Calculated properties

BaMgPdAl [R3m], (11-20) surface, 8.9 Å film / DFT-PBEsol / surface energy 0.81 J/m2
InAl3As3P [Pm, No. 6] / DFT-r2SCAN / volume 23.5 Å³/atom
Ag2CdGeSeTe3 [Cm, No. 8] / DFT-PBEsol / shear modulus (Hill average) 14.62 GPa / Young's modulus (Hill average) 39.81 GPa / Poisson's ratio (Hill average) 0.361 / longitudinal speed of sound in a polycrystal 3.336 km/s / transverse speed of sound in a polycrystal 1.555 km/s / elastic Debye temperature 168.5 K
BeZnS2 [Pmc21, No. 26] / DFT-PBEsol / hole mass (harmonic mean over directions) 0.574 m_e / shear modulus (Hill average) 46.33 GPa / Young's modulus (Hill average) 118.0 GPa / Poisson's ratio (Hill average) 0.274 / longitudinal speed of sound in a polycrystal 6.544 km/s
Ta4GaTe2Se2S4 [Imm2, No. 44] / DFT-r2SCAN / density 7.425 g/cm³ / mean distance to the nearest neighbour 2.429 Å / lattice constant a 7.464 Å / lattice constant b 7.576 Å / lattice constant c 10.56 Å / mean distance from Te to its nearest neighbour 2.559 Å
CaNiGa2 [Cmcm], (110) surface, 11.2 Å film / DFT-HSE06 / calculated band gap 0.00 eV
Bi2Se2ICl [Pmn21] / DFT-r2SCAN / mean distance from Cl to its 2 nearest neighbours 2.931 Å
PbCd4Te5 [Imm2, No. 44], (100)-oriented surface, 4.6-Å-thick slab / DFT-HSE06 / calculated smallest direct gap 2.750 eV
BaPdGeSi2 [I4mm, No. 107] / DFT (LDA) (remark: doubtful: it includes the strain energy of another functional's geometry) / formation energy -0.61 eV/atom
Pd6Te5S [R32] / MS-PBEl / density of states within about 0.4 eV of the Fermi level 0.519 states/eV per atom
tetragonal diplatinum silicide, Pb-for-Si substitution, 1 in every 8 substituted / DFT (LDA) / density of states within about 0.4 eV of the Fermi level 0.275 states/eV per atom
ScCuO2, slab model of the (11-20) surface, roughly 10 Å in thickness, outermost Sc sites occupied by Al / optPBE-vdW / calculated band gap 2.24 eV
LaNiAu2 [Cmcm, No. 63], (110)-oriented surface, 11.5-Å-thick slab / DFT-PBEsol / surface energy 1.33 J/m2
RaF2 [Fm-3m], (311) surface, 9.5 Å film / r²SCAN+SOC / electron affinity 0.91 eV
SrCu2O2 [I41/amd, No. 141], B-for-Cu substitution, 1 in every 12 substituted / DFT-HSE06 / mean distance from the doped site to its 2 nearest neighbours 1.381 Å / change in volume per atom 0.687 %
La2AgSi2 [C2/m, No. 12], (010)-oriented surface, 4.4-Å-thick slab / DFT-r2SCAN / density of states within about 0.2 eV of the Fermi level 0.707 states/eV per atom
Rb2MnI6 [Fm-3m, No. 225] / r²SCAN+rVV10 / largest spin moment on one atom 3.668 μB
Pb2Sn4S3Se3 [P2/m, No. 10], In-for-Sn substitution (site 1 of 2), 1 in every 8 substituted / DFT-HSE06 (remark: doubtful: it includes the strain energy of another functional's geometry) / substitution energy 0.04 eV
ZrTe (zirconium monotelluride), slab model of the (110) surface, ≈10-Å-thick layer / HISS / calculated band gap 0.00 eV
Pd6Sn2Te [P-62m, No. 189] / vdW-DF-cx / density of states within about 0.4 eV of the Fermi level 0.363 states/eV per atom
Hf5Se6Te4 [Cm, No. 8], 2D sheet, 2L / HSE06+D3(BJ) (remark: doubtful: this k-mesh is coarse for a metal) / electron affinity 4.78 eV
ZrRuAl [P-62m, No. 189], (10-10)-oriented surface, 8.4-Å-thick slab / DFT-r2SCAN (remark: doubtful) / density of states within about 0.2 eV of the Fermi level 0.403 states/eV per atom
Bi2Se3 [R-3c], Ti substituting for Bi, 1 in 12 / DFT-PBEsol / net spin moment of the cell 1 μB / largest spin moment on one atom 0.571 μB
Ge5Te6 [C2/m, No. 12] / DFT-r2SCAN / formation energy 0.01 eV/atom
Zr3CuAl3Si2 [P31m, No. 157], Zn-for-Al substitution, 1 in every 9 substituted / optB88-vdW (remark: doubtful: it includes the strain energy of another functional's geometry) / substitution energy 0.43 eV
La2FePdO6 [R-3, No. 148], Pt-for-Pd substitution, 1 in every 4 substituted / DFT-PBEsol (remark: not the ground state) / substitution energy 0.18 eV
Mo2RuCu [P4mm, No. 99], (110)-oriented surface, 9.0-Å-thick slab / DFT-PBEsol / work function 4.70 eV
MgLaGa2Al [I-4m2, No. 119] / rev-vdW-DF2 / density of states within about 0.2 eV of the Fermi level 0.500 states/eV per atom
Mg2Rh2Al [P4/mbm, No. 127], Cd-for-Mg substitution, 1 in every 12 substituted / HSE03 / density of states within about 0.4 eV of the Fermi level 0.219 states/eV per atom
NaRhSe2 [R-3m], neutral Se-on-Rh antisite, 28-atom cell, from the pure elements / DFT-HSE06 (remark: doubtful: it includes the strain energy of another functional's geometry) / formation energy 3.52 eV
Zr3InN2 [P63/mmc, No. 194], B-for-N substitution, 1 in every 12 substituted / DFT-HSE06 / substitution energy 1.83 eV
TiMn2Ga5 [I4/mmm, No. 139] / vdW-DF-C09 / density of states within about 0.2 eV of the Fermi level 0.431 states/eV per atom / spin polarisation near the Fermi level -3.17 % / largest spin moment on one atom 2.243 μB